First-principles data

HSE run on ordered Cd0.2Mg0.6Zn0.2S0.4Te0.6 (Cm, monoclinic) (remark: doubtful: it includes the strain energy of another functional's geometry) finished: ΔH_mix relative to CdZn4S2Te3 (Cm) and CdMg4S2Te3 (Cm) = 32.53 meV per atom